At the r2SCAN+rVV10 level, Ag2WSe4 (I-42m) shows a modulus of rigidity of 14 GPa and an elastic modulus of 36 GPa.